Simulation summary

Task: estimate the HSE06 result for a hydrogen–vacancy defect pair (H_{i}–Vac_{Si}) in α-quartz silicon(IV) oxide (P3_221) (charge +1, spin 1, about C1 symmetry, nucleus: Si with 4 O at 1.57 to 1.80 Å, part of the defect, 3.48 Å from the atom with the most spin).
Answer: net unpaired spin inside the atomic Voronoi polyhedron 0.001 electrons

Task: estimate the ωB97M-V/SMD//B3LYP-D4 result for H2SO4-assisted water attack on B(OH)2–OSi(OH)3 with B–O bond rupture in the aqueous phase (molecular model of borosilicate glass) (associative route in 1 M pre-associated etchant with 3 extra explicit solvent waters) (remark: this method missed its lab check).
Answer: product complex (PC) electronic energy relative to infinitely separated reactants -49.3 kJ mol⁻¹

Q: What does ωB97M-V//ωB97X-D3(BJ) give for the gas-phase dissociation Rh(MeCp)(CO)2⁺ → Rh(MeCp)(CO)⁺ + CO (remark: not checked against measurements; far from the other functionals)?
A: The dissociation energy at 0 K is 1.58 eV.

Q: What does a mean-field microkinetic model on optB88-vdW//rev-vdW-DF2 (worse than guessing on published processes) give for PtSi thermal ALD (Pt(CH3)2(CO)2 → SiH2Cl2 pulse sequence) on PtSi(011) (Si-terminated, b < a < c) (doses: 10 Pa for 2 s then 100 Pa for 10 s, with 5 s purges) (remark: this model missed its lab check; growth from the precursor alone may be false; the model has no sink for the precursor's carbon, so any that stays limits growth; saturation is unsure, as dense layers rebuild the surface; no growth of PtSi, with solid C favoured; that may be false, as this functional puts deposition too far uphill)?
A: The net Pt gain per ALD cycle at a substrate temperature of 100 °C is 0.00 atoms/nm² and the net Si gain per ALD cycle at a substrate temperature of 100 °C is 0.00 atoms/nm².

Task: estimate the r2SCAN+rVV10//rev-vdW-DF2 result for the conversion of adsorbed TiCl4 and adsorbed SiI3 into adsorbed TiCl3 and adsorbed SiClI3 on Si-terminated C54-TiSi2(111) (remark: the same calculation in rev-vdW-DF2 missed its lab check; further bonds break past the saddle).
Answer: activation barrier with respect to the separately adsorbed reactants 0.82 eV

Task: estimate the ωB97X-D3(BJ) result for gaseous W(O)H⁺ (triplet, cation of: hydridooxotungsten).
Answer: r(W-O) 1.631 angstrom, r(W-H) 1.681 angstrom and H–W–O valence angle 97 °

Q: What does r2SCAN+rVV10 give for H2 adsorbed on AlN(0001), with NH2 on three in four of the top Al atoms and NH3 on the rest, carrying the product of Ru(tmm)(CO)3 → Ru(tmm)(CO)2* + CO (1.00 nm² cell) (remark: the polar slab has an unscreened field; the precursor's own reaction is doubtful)?
A: The dipole moment change per cell upon adsorption (positive end outward = positive) is 0.01 e Å, the ΔE_ZPE of adsorption is 0.04 eV and the entropy of adsorption in the harmonic approximation at 250 °C and 1 bar is -62 J/(mol K).

Q: What does ωB97X-D3(BJ) give for gaseous BI (name: boron monoiodide)?
A: The r(B-I) is 2.118 angstrom.

Q: What does ωB97M-V/SMD//B3LYP-D4 with 12 explicit outer waters give for complex formation in water (HPO4²⁻ + [Co(H2O)6]³⁺ ⇌ [Co(HPO4)(H2O)5]⁺ + H2O) (ligand, in any protonation state: phosphate) (remark: this method missed its lab check; the method's mean absolute error on like measurements is 1.8 log units)?
A: The log10 of the complex formation constant at 25 °C is 9.2 and the standard free energy of reaction (ΔG°_r, 25 °C) is -52.4 kJ mol⁻¹.

Q: What does rev-vdW-DF2 give for the reaction Ti(CH3CH(CH2)CH3)CpCl2* → Ti(CH3C(CH2)CH3)CpCl2* + H* on Al-terminated γ-TiAl(110) (remark: the barrier may be too low, as DFT didn't follow the whole path; the barrier may be far too high, as the path may not begin at the reactant's lowest pose)?
A: The C–H distance in the transition state, breaking bond is 1.74 angstrom, the magnitude of the TS imaginary frequency with the slab atoms held fixed is 541 cm^-1, the net QTAIM charge on the adsorbate in the transition state is -1.07 e and the ΔE_ZPE‡ for the forward reaction is -0.09 eV.

Task: estimate the r2SCAN on r2SCAN+rVV10 geometries result for a Cl atom (in ClH2Si; bonded to Si, and to Ga of the surface) of reacted SiH2Cl2 (split into ClH2Si (on Ga and N) and Cl (on Ga)) on clean GaN(10-10) surface (surface concentration Γ = 1.01 nm⁻²) (remark: other products may be lower).
Answer: ground-state q_Bader(Cl) -0.71 e, Cl Bader charge (core-hole state, incl. hole charge) 0.00 e and increase in the adsorbate's Bader electron population with the core hole (an overestimate of the charge transfer) 0.22

Q: What does r2SCAN on r2SCAN+rVV10 geometries give for intact adsorbed BF3 on amorphous Al2O3 bearing 7.2 fluorine atoms per square nanometer (surface concentration Γ = 0.90 nm⁻²) (remark: one small patch, and a learned potential made the glass; the surface is metastable, as it has a lower form; a bond of the surface opens)?
A: The adsorbate-induced vacuum level shift relative to the adsorbate-free surface is 0.65 eV.

Task: estimate the r2SCAN+rVV10 result for the band of the bend of GeH bonded to three Ge (10 modes per cell) at the reacting site before the step Ge-H* + Hf(NEtMe)4 → Ge-Hf(NEtMe)3* + HNEtMe on Ge(100)-(2×1), with one H on each dimer atom (1.3 nm² cell) (remark: not checked against measurements; this method's intensities are noisy on Si and Ge, and weak ones by twofold or more).
Answer: integrated IR absorption intensity per cell, polarised along the surface normal 2.8 km/mol

Task: estimate the rev-vdW-DF2//r2SCAN+rVV10 result for the reaction CH3* + H* → CH4(g) (recombinative desorption) at two top atoms that surface each other across a trough (Ge-CH3 and Ge-H) on Si(110) surface with its remaining dangling bonds terminated by H (surface supercell of 1.25 nm²) (remark: r2SCAN+rVV10 missed its lab check on barriers; a state with two lone dangling bonds may have a lower, spin-polarized form).
Answer: activation energy relative to the initial point of the path 2.17 eV and reverse activation energy from the adsorbed products 1.04 eV

Q: What does PBEsol on rescaled r2SCAN geometries give for cleavage on the (111) plane of BaF2 (Fm-3m) (fluorite-type structure, cut between atomic planes 1.79 Å apart, with F outermost on both sides) (remark: not checked against measurements)?
A: The work of cleavage into two relaxed (1×1) surfaces is 0.612 J m⁻², the ideal work of separation W_sep to create two unrelaxed surfaces is 0.637 J m⁻² and the σ_max of the rigid traction–separation curve (estimated at the r²SCAN peak position) is 5.56 GPa.

Task: estimate the rev-vdW-DF2 result for solid C3H9NOSi (SMILES CC(C)=NO[SiH3]) (molecular solid crystallizing in P21/c, primitive cell containing 4 formula units).
Answer: density ρ 1.183 g/cm3, unit-cell length along the unique axis 7.368 angstrom and lowest zone-center optical phonon frequency 39 cm^-1

Q: What does transition-state theory on r2SCAN+rVV10 give for the reaction SiMe2(NMe2)2 → SiMe2(NMe2)* + NMe2* (SiMe2(NMe2)2 = bis(dimethylamino)dimethylsilane) on bare W(110) (1.13 nm² cell, gas at 10 Pa) (remark: this method missed its lab check on sticking probabilities; crowded by its periodic images)?
A: The log10 of the net turnover frequency in s⁻¹ at 150 °C, neglecting competing reactions is 4.3, the log10 of the net turnover frequency in s⁻¹ at 250 °C, neglecting competing reactions is 4.3, the log10 of the net turnover frequency in s⁻¹ at 350 °C, neglecting competing reactions is 4.2 and the log10 of the net turnover frequency in s⁻¹ at 450 °C, neglecting competing reactions is 4.2.

Task: estimate the r2SCAN+rVV10 result for coherently strained Pd on W(110) (2 atomic layers thick).
Answer: work function Φ 5.29 eV, shortest interfacial bond length to substrate W 2.66 angstrom, atoms-in-molecules (AIM) charge per atom of the first layer -0.27 e, magnitude of the Hirshfeld spin moment per top-layer atom 0.00 Bohr magnetons and d-band center of the topmost atomic layer (EF = 0) -1.63 eV

Task: estimate the harmonic transition-state theory on RPBE//rev-vdW-DF2 result for the reaction CH2C* → CH2* + C* on Rh(211).
Answer: log₁₀ of the forward rate constant kf (s⁻¹) at 200 °C 0.0, log₁₀ of the forward rate constant kf (s⁻¹) at 300 °C 2.3, log₁₀ of the forward rate constant kf (s⁻¹) at 400 °C 3.9 and log10 of the backward rate constant in site⁻¹ s⁻¹ at 300 °C and unit coverages 1.0

Task: estimate the B2GP-PLYP-D3(BJ)//ωB97X-D3(BJ) result for the gas-phase dissociation BCl2(NMe2) → BCl(NMe2) + Cl (remark: not checked against measurements).
Answer: BDE at 0 K 5.08 eV

Task: estimate the RPBE on rescaled r2SCAN geometries result for a freestanding 1.84 nm (110) film of tetragonal copper dialuminide (I4/mcm) (17 atomic layers, Al termination on both faces, as-cut d12 = 1.35 Å to the subsurface Al layer, ordered N overlayer on the top face, coverage 4.9 atoms nm⁻², T = 300 K, I ∥ [001]) (remark: not checked against measurements).
Answer: ballistic conductance per unit width 13.6 G₀/nm, ballistic Landauer conductance per cross-sectional area G/A 0.563 ×10¹⁵ S/m², Sharvin conductance per unit area relative to the bulk value 0.499, (σ/τ)/(σ/τ)_bulk at equal constant τ 0.305 and ballistic conductance ratio G/G_clean (same crystallographic direction) 0.651

Q: What does RPBE give for chlorine segregated at the Mo(001)∥TiN(001) coincidence interface (A = 0.79 nm² per solute, coincidence lattice of 8:9 surface meshes, azimuthal rotation 45°, TiN strained by -0.7% and -0.7%) (remark: not checked against measurements; an idealized interface, with no sites tried inside the TiN)?
A: The solute binding energy at the most stable site relative to a substitutional site in bulk Mo, negative if bound is -2.91 eV.

Task: estimate the HISS result for a C dangling bond with three Si neighbors and an added F atom near the polar 4H-SiC/SiO2 interface in model 3 (0.9 Å inside 4H-SiC from interface 2, SiO2/4H-SiC on the (000-1) C face) (remark: one site in one model; the site was built around H, so may be tight; a lower structure may be missing; a nearby site is lower; a lower state of another sort isn't counted; not checked against measurements).
Answer: fluorine binding energy (positive when bound, relative to the free atom) for a charge-conserving reaction at q = -1 2.11 eV

Q: What does PBEsol + defect scattering theory give for an interstitial chlorine atom (Cl_{i}) in cubic cobalt monosilicide (P2_13) (remark: not checked against measurements; only the initial slope, as a whole at.% may add far less; may not be converged with the cell's size; a host atom left its site as it relaxed)?
A: The specific residual resistivity (dilute limit) is 1340 μΩ cm per at.%.